DFT results

According to HSE06 ΔSCF, an O atom (bonded to 2 Si at 1.65 to 1.67 Å with an angle of 136°; 1.0 Å into the amorphous SiO2 from the interface at the Si face (0001) of 4H-SiC) in a stack of SiO2 on 4H-SiC(0001) and (000-1) (model 3) (remark: atoms' shifts narrowly missed their lab check; one small model of the interface) has a core-level O 1s binding-energy shift (relative to the mean line inside the amorphous SiO2) of -0.76 eV.
At the HSE06 ΔSCF on r²SCAN geometries level, an O atom (neighbours Zn at 1.92 Å (which has 4 O), Ga at 1.97 Å (5 O), In at 2.06 Å (5 O); 2.42 Å from the defect) at an O vacancy holding one H (charge -1; as H on metal; the missing O was bonded to 2 In and 2 Zn; nearest metals Zn at 1.9 Å, In at 1.9 Å, Zn at 2.3 Å, In at 2.6 Å and Zn at 3.7 Å) in amorphous multicomponent oxide with In, Ga and Zn cations in a mole ratio of 2:1:3 (remark: not checked against measurements; a learned potential made the glass; it may ionize in a larger cell; metals trap two of the electrons, and in HSE06 such forms are almost never as stable as charge +1; without the cell's charged background, about 0.2 eV higher per unit of positive charge) shows a core-level O 1s binding-energy shift (relative to its element's mean in the defect-free film) of -0.85 eV.
According to PBEsol ΔSCF on r²SCAN geometries, Al_i in corundum (alumina) (charge -1, atom: O with 4 Al at 1.82 to 2.33 Å, 3.3 Å from the defect) (remark: such values missed their lab check) has a core-level O 1s binding-energy shift (relative to the perfect crystal) of -1.01 eV.
At the HSE06 ΔSCF on r²SCAN geometries level, an O atom (of a hydroxyl; neighbours In at 2.19 Å (which has 5 O), In at 2.48 Å (6 O), In at 2.56 Å (6 O); H at 0.969 Å; 0.97 Å from the defect) at interstitial H (charge +1; as a hydroxyl; nearest metals Zn at 2.3 Å, Zn at 2.5 Å, In at 2.6 Å, Zn at 2.9 Å and In at 2.9 Å) in indium zinc oxide (amorphous, 1 In per 1 Zn) (remark: a learned potential made the glass; without the cell's charged background, about 0.2 eV higher per unit of positive charge) shows a core-level O 1s binding-energy shift (relative to its element's mean in the defect-free film) of 1.72 eV.
At the HSE06 ΔSCF on r²SCAN+rVV10 geometries level, an O atom (in ClMoO2; bonded to Mo; accepting an H bond from S; one of 2 alike) of the adsorbed product of the step S-H* + MoO2Cl2 → S-MoO2Cl* + HCl on zinc-blende ZnS(110), with one H2S for each top Zn, a third of them split into SH and H (coverage 0.82 per nm²) (remark: not checked against measurements; the surface is metastable, as it has a lower form; the product may have lower forms; less sure, as electrons probably drifted into a level that the hole pulls down) shows a core-level O 1s binding-energy shift (relative to O bonded to Mo in gaseous MoO2Cl2) of -2.84 eV.
According to PBEsol ΔSCF on HSE06 geometries, an O atom (bonded to 3 Al at 1.76 to 1.83 Å; 2.4 Å from the defect's centre; 3.8 Å into the amorphous Al2O3 from the interface) at an O vacancy (charge +2; 3.1 Å into the amorphous Al2O3 from the interface) in a stack of amorphous ZrO2 film on amorphous Al2O3 (remark: atoms' shifts narrowly missed their lab check; one small model of the interface; includes a wider rearrangement of the stack; atoms move off their sites; the defect has rebonded away from its first site) has a core-level O 1s binding-energy shift (relative to the same atom without the defect) of 0.86 eV, an initial-state part of the O 1s shift (relative to the same atom without the defect) of 0.85 eV and a final-state (screening) part of the O 1s shift (relative to the same atom without the defect) of 0.01 eV.
At the r²SCAN ΔSCF level, an O atom (of a hydroxyl; neighbours In at 2.15 Å (which has 6 O), In at 2.19 Å (6 O), In at 2.48 Å (6 O); H at 0.964 Å; 0.96 Å from the defect) at interstitial H (charge +1; as a hydroxyl; nearest metals In at 2.6 Å, Zn at 2.7 Å, In at 2.8 Å, Ga at 3.0 Å and In at 3.1 Å) in amorphous InGaZnO4 with a low mass density of 5.53 g cm⁻³ (remark: a learned potential made the glass; without the cell's charged background, about 0.2 eV higher per unit of positive charge) shows a core-level O 1s binding-energy shift (relative to its element's mean in the defect-free film) of 1.41 eV.
According to r²SCAN ΔSCF on HSE06 geometries, an O atom (bonded to 1 H at 0.99 Å, 1 Ga at 1.89 Å, 1 In at 2.15 Å and 1 Zn at 2.27 Å; bonded to the added H; 1.4 Å into the amorphous InGaZnO4 from the interface) at an O vacancy with added 2 H (charge +2; 1.0 Å into the amorphous SiO2 from the interface) in a stack of amorphous SiO2 on amorphous InGaZnO4 (remark: atoms' shifts narrowly missed their lab check; one small model of the interface; includes a wider rearrangement of the stack) has a core-level O 1s binding-energy shift (relative to the same atom without the defect) of 2.04 eV.